Calculated properties

With PET-OMAD-S+D3(BJ) (machine-learned potential), we obtain for an isolated sheet of HfZrS6 a formation energy from the elements of -1.36 eV/atom.

With GGA-PBE, we obtain for BeZn3S4 in P-43m, No. 215 a formation energy from the elements of -0.85 eV/atom.

With GGA-PBE, we obtain for Nb2O5 in Pmmn, No. 59 a formation energy from the elements of -2.71 eV/atom. Measurements on Nb2O5 (phase not stated) find a formation enthalpy of -462.96 kcal/mol (298 K).

With RPBE, we obtain for Fe2Co in Fmmm, No. 69 (remark: doubtful: it includes the strain energy of another functional's geometry) a formation energy from the elements of 0.01 eV/atom.

With GGA-PBEsol, we obtain for YInSiGeO7 in P1, No. 1 (remark: doubtful: it includes the strain energy of another functional's geometry) a formation energy from the elements of -2.46 eV/atom.

Calculations on an isolated sheet of Mo2S3Se in P21/m, No. 11 (1 layer) with LDA (remark: doubtful: it includes the strain energy of another functional's geometry) yield a formation energy from the elements of -0.96 eV/atom.

With PBE+D3, we obtain for hexagonal GeO2 (remark: doubtful: it includes the strain energy of another functional's geometry) a formation energy from the elements of -1.61 eV/atom. When it is measured, the formation enthalpy is -551 kJ/mol, or -1.904 eV/atom (hexagonal, 298 K).

Calculations on an isolated sheet of As2Se2S with WC (remark: doubtful: it includes the strain energy of another functional's geometry) yield a formation energy from the elements of -0.05 eV/atom.

Calculations on AgBiS2 in R-3m, No. 166 with PET-OMat-S (machine-learned potential) yield a formation energy from the elements of -0.23 eV/atom. Experiment gives AgBiS2 (phase not stated) a formation enthalpy of -118.6 kJ/mol (298 K, EMF).

With SCAN, we obtain for In2GaAlSb4 in P-4m2 (remark: doubtful: it includes the strain energy of another functional's geometry) a formation energy from the elements of -0.18 eV/atom.

With PET-OMat-S+D3(BJ) (machine-learned potential), we obtain for SrSbSe3 in R-3, No. 148 a formation energy from the elements of -0.78 eV/atom.

Calculations on Mg16ScAl12 in I-43m, No. 217 with r²SCAN yield a formation energy from the elements of -0.07 eV/atom.

Calculations on Zr2CSi in Pmc21, No. 26 with r²SCAN yield a formation energy from the elements of -0.52 eV/atom.

Calculations on La3Ag2Au2Sn4 in Imm2 with r²SCAN+SOC (remark: doubtful: it includes the strain energy of another functional's geometry) yield a formation energy from the elements of -0.74 eV/atom.

Calculations on MnP-type NiSi in Pnma with r²SCAN yield a formation energy from the elements of -0.48 eV/atom. When it is measured, the formation enthalpy is -20.6 kcal/mol, or -0.447 eV/atom (298 K).

With PET-MAD-S 1.6 (machine-learned potential), we obtain for In4AlP2As3 in I-4m2, No. 119 a formation energy from the elements of -0.42 eV/atom.